Computed values

We ran PET-OMAD-S+D3(BJ) (machine-learned potential) on tetragonal Li2TlGaTe4 in I-4, No. 82 and found that its volume is 29.7 Å³/atom.